Computed values

Q: What does HISS give for an O-containing N vacancy near the interface of a SiO₂ layer on Si₃N₄ (1.8 Å into the a-Si₃N₄ from interface 1) (remark: one site in one model; not checked against measurements)?
A: The binding energy (positive if bound) relative to a free O atom (charge -1 before and after) is 7.76 eV and the binding energy (positive if bound) relative to a free O atom (Fermi level at the CBM of amorphous Si3N4) is 7.76 eV.

Q: What does r2SCAN meta-GGA give for a Si dangling bond (backed by one Ge, one O and one Si) with added O near the interface of HfO2/SiO2 on Si0.5Ge0.5(001) strained to Si (interface 1 (upper (001) face of Si₀.₅Ge₀.₅ under SiO₂), 0.6 Å into Si₀.₅Ge₀.₅) (remark: one site in one model; the site was built around H, so may be tight; a lower structure may be missing; the passivant also bonds to other atoms; not checked against measurements)?
A: The binding energy (positive if bound) relative to a free O atom (charge -1 before and after) is 8.33 eV, the binding energy (positive if bound) relative to a free O atom (Fermi level at the VBM of Si0.5Ge0.5) is 7.73 eV, the binding energy (positive if bound) relative to a free O atom (Fermi level at mid-gap of Si0.5Ge0.5) is 7.94 eV and the binding energy (positive if bound) relative to a free O atom (Fermi level at the CBM of Si0.5Ge0.5) is 8.15 eV.